Task: estimate the DD-RSH-CAM with spin-orbit coupling result for CdGe₂S₄ (I-4, tetragonal).
Answer: computed band gap 2.5 eV

Task: estimate the HSE06 result for Tl2CdTe2 (Cmc21).
Answer: computed band gap 1.6 eV